{"formula": "CoLi2I2Cl2", "sg": "Cmmm, orthorhombic", "xc": "r2SCAN+rVV10", "atomic volume [Å³ per atom]": 23.6}
{"formula": "Ti2N2ICl", "sg": "Pmmn, orthorhombic", "xc": "r²SCAN", "atomic volume [Å³ per atom]": 19.5}
{"formula": "Ir2USi2", "sg": "I4/mmm, tetragonal", "xc": "r2SCAN, from the elastic constants", "longitudinal sound velocity vl (polycrystalline average) [km/s]": 5.03, "polycrystalline transverse sound velocity [km/s]": 2.96, "elastic Debye temperature [K]": 382}
{"formula": "PaThC2", "sg": "I41/amd, tetragonal", "xc": "r²SCAN", "G [GPa]": 74, "Young's modulus E [GPa]": 191}
{"formula": "MnAs2O6", "sg": "P-31m, trigonal", "case": "double counting: following, kelvin: 600", "xc": "PBEsol+DMFT at 600 K with no U on the anions, paramagnetic", "PM-state E_gap (DMFT) [eV]": 2.2, "largest persistent on-site moment along one axis in the paramagnetic DMFT solution [μB]": 4.8, "largest DMFT instantaneous on-site magnetic moment (z component) [μB]": 4.85}
{"formula": "AcLiSi", "sg": "P63/mmc, hexagonal", "xc": "r²SCAN", "E_form [eV/atom]": -0.56}
{"formula": "Ir2CsP2", "sg": "I4/mmm, tetragonal", "xc": "GGA-PBEsol", "calculated band-gap energy [eV]": 0.00}
{"formula": "AlH2AsO5", "sg": "Cc, monoclinic", "xc": "r2SCAN+rVV10", "E_form [eV/atom]": -1.84}
{"formula": "TaTiN2", "sg": "P63/mmc, hexagonal", "xc": "r²SCAN", "E_form [eV/atom]": -1.58}
{"formula": "ordered PdIn0.5Ga0.5", "sg": "P63/mmc, hexagonal", "xc": "r²SCAN", "E_form [eV/atom]": -0.60}
{"formula": "FeIn2AlO6", "sg": "P-6m2", "xc": "r2SCAN+U", "E_form [eV/atom]": -2.22}
{"formula": "ThAl2CaO6", "sg": "P21/m, monoclinic", "xc": "HSE", "calculated band-gap energy [eV]": 6.45}